DFT results

At the r2SCAN+rVV10 level, the etch step (*N)2(*NH)Zr(NH2) + HCl(g) → (*N)2(*NH)ZrCl + NH3(g) (HCl replacing NH2; Zr in place of the reacting Si atom; the site also has a dative bond to *NH) on β-Si3N4(0001) with 6.0 × 10¹⁴ NH2/cm² and 6.0 × 10¹⁴ NH/cm² (simulation cell of 1.50 nm²) (remark: the saddle covers only a later part of the step; the saddle may be that of another motion) shows a zero-point correction to the activation barrier (from the start of the path) of -0.05 eV and a zero-point vibrational energy (ZPVE) contribution to the transition state energy relative to isolated reactants of 0.19 eV.
According to r2SCAN+rVV10, the etch step *AuBr + *Br → AuBr2(g) (the Au is an adatom, and takes Br from the terrace) on Au(111) with 3.4×10¹⁴ Br/cm² on its terrace (surface area of 1.16 nm² per cell) has a change in zero-point energy from initial state to transition state of 0.00 eV.
According to r2SCAN+rVV10, the etch step (*O)SiF3 + H(g) → *OH + SiF3(g) (H• breaking the last Si-O back bond, from the O side; once the site has reacted with 2 HF) on F-terminated α-cristobalite SiO2(101) (4.9 F nm⁻²) (simulation cell of 1.63 nm²) has a ZPE correction to Ea (adsorbed state → TS) of 0.06 eV, a zero-point vibrational energy (ZPVE) contribution to the transition state energy relative to isolated reactants of 0.08 eV, a zero-point energy term in the adsorption energy of the pre-reaction complex of 0.03 eV and a ZPE correction to the reaction energy (separated reactants → separated products) of 0.22 eV.
According to r2SCAN+rVV10, the reaction SiH4(g) → SiH3* + H* (dissociative adsorption) at the two atoms of one dimer (bare Si and bare Si) on clean Si(001)-2×1 with one Sn atom just underneath the site (A = 2.36 nm² per surface cell) has a zero-point vibrational energy (ZPVE) correction to the barrier height, measured from the adsorbed state of -0.02 eV, a zero-point vibrational energy (ZPVE) correction to the TS energy, relative to the separated reactants of 0.02 eV, a ZPE shift of the initial-state adsorption energy (before reaction) of 0.04 eV and a ΔE_ZPE of the product state, referenced to the separated reactants of 0.06 eV.